Calculations on the reaction MoCp(CO)2* → Mo(CO)2* + (Cp)* on Mo(321) with r2SCAN+rVV10//rev-vdW-DF2 (remark: the same calculation in rev-vdW-DF2 missed its lab check; the saddle has no imaginary mode on a rigid slab; the barrier may be too low, as DFT didn't follow the whole path; the saddle is mainly another motion than the bond's breaking) yield an activation barrier from the adsorbed reactant of 0.31 eV.
Calculations on breakdown of CCHC(O)CHCCHC already adsorbed on ruthenium (0001) into CCHCCHCO* and CHC* with RPBE//rev-vdW-DF2 yield an activation barrier from the adsorbed reactant of 1.17 eV.